- InV(PO4)2 [C2/m], at 600 K: r2SCAN+U a-axis lattice thermal conductivity 4.4 W/(m K), LTC along the b-axis 6.7 W/(m K), lattice thermal conductivity κl in the c direction 4.6 W/(m K)
- PtN2 [Pa-3], at 600 K: r²SCAN phonon thermal conductivity 100 W/(m K), isotopically pure lattice thermal conductivity 100 W/(m K), phonon thermal conductivity for a grain size of 100 nm 36 W/(m K), phonon thermal diffusivity Dph 27 mm²/s, volumetric heat capacity at constant volume 3.78 MJ/(m³ K), anharmonic phonon line width in % of frequency (heat-capacity-weighted average) 0.70
- PrHo3S6 [P2_1/m], at 600 K: r²SCAN phonon thermal conductivity 1.8 W/(m K), isotopically pure lattice thermal conductivity 1.8 W/(m K), phonon thermal conductivity for a grain size of 100 nm 1.4 W/(m K), phonon thermal diffusivity Dph 1.0 mm²/s, volumetric heat capacity at constant volume 1.73 MJ/(m³ K), anharmonic phonon line width in % of frequency (heat-capacity-weighted average) 3.7
- Rb2Pd3S4 [Fddd], at 300 K: r²SCAN a-axis lattice thermal conductivity 2.9 W/(m K), LTC along the b-axis 2.8 W/(m K), lattice thermal conductivity κl in the c direction 0.31 W/(m K)
- SmOF [Pnma], at 300 K: r²SCAN a-axis lattice thermal conductivity 1.9 W/(m K), LTC along the b-axis 2.4 W/(m K), lattice thermal conductivity κl in the c direction 2.4 W/(m K)
- CeSF [P4/nmm], at 300 K: r²SCAN phonon thermal conductivity 4.7 W/(m K), isotopically pure lattice thermal conductivity 4.7 W/(m K), phonon thermal conductivity for a grain size of 100 nm 3.5 W/(m K), phonon thermal diffusivity Dph 2.3 mm²/s, volumetric heat capacity at constant volume 2.06 MJ/(m³ K), anharmonic phonon line width in % of frequency (heat-capacity-weighted average) 2.3
- Ca2SnO4 [Imma], at 300 K: r²SCAN a-axis lattice thermal conductivity 15 W/(m K), LTC along the b-axis 11 W/(m K), lattice thermal conductivity κl in the c direction 12 W/(m K)
- Ag2MgGeTe4 [I-42m], at 300 K: r2SCAN+rVV10 phonon thermal conductivity 0.87 W/(m K), isotopically pure lattice thermal conductivity 0.88 W/(m K), phonon thermal conductivity for a grain size of 100 nm 0.69 W/(m K), phonon thermal diffusivity Dph 0.69 mm²/s, volumetric heat capacity at constant volume 1.27 MJ/(m³ K), anharmonic phonon line width in % of frequency (heat-capacity-weighted average) 4.9